First-principles data

With rev-vdW-DF2, we obtain for CH2CO adsorbed on Ni/Si-terminated NiSi(010) (axes b < a < c) a minimum adsorbate–surface C–Ni distance of 2.18 Å, a minimum adsorbate–surface C–Si distance of 1.90 Å, a minimum adsorbate–surface O–Si distance of 1.70 Å, an adsorbate C–H bond length of 1.09 Å, a d(C–C) in the adsorbate of 1.39 Å and an adsorbate C–O bond length of 1.37 Å. With RPBE, we obtain for diffusion of the pair of substitutional C and a vacancy on Si sites along the coincidence interface of tetragonal MoSi2(110) with Ta-terminated WC-type TaN(0001) (domain-matched at 4:9 surface unit cells, 0.1° twist, TaN carrying strains of 2.8% and 2.5%) (remark: the same calculation in r2SCAN missed its lab check; an idealized interface) a migration energy barrier in the [-111] direction of 2.37 eV, a migration barrier in the plane, perpendicular to [-111] of 2.37 eV and an excess migration barrier over bulk for the easiest direction of 1.01 eV.